4H-SiC, F_C-C_Si associate, on the hexagonal site of Si and the quasi-cubic site of C, net spin 0 μB at charge +1 and 1 μB at charge 0 by DD-r2SCAN (remark: may be a broken-symmetry spin state; other motions may carry the capture; the carrier changes its orbital on the way; one vibration describes it poorly; such barriers missed their lab check, and real ones can be far lower) => Marcus barrier height for electron trapping at the defect with charge +1 0.11 eV